crystal, space group, case, functional, remark, result
YPSe4, "P-1, No. 2", "nanosheet, 1-layer", r2SCAN+D3(BJ), -, cleaving energy 0.27 J/m^2
ZrNbAlC, "P-6m2, No. 187", "(11-20) slab, film 7.9 angstroms in thickness", r2SCAN+rVV10, -, work function Φ 3.28 eV
Ru4Pt, "P6_3/mmc, No. 194", -, r2SCAN meta-GGA, -, lattice constant a 2.716 Å; lattice parameter c 21.70 Å
Au2Ag7Sn3, Amm2, "Li substituting for Au, 1 in 6", r2SCAN meta-GGA, doubtful, DOS near E_F (about ±0.4 eV) 0.301 states/eV per atom